First-principles data

We ran r²SCAN on Be15MoO16 (beryllium molybdenum oxide) [#8] and found that its volume is 7.3 Å³ per atom.
When the (010) surface of Tb4CuS3 [Cmmm] is calculated with r²SCAN, the E_surf is 0.82 J/m2.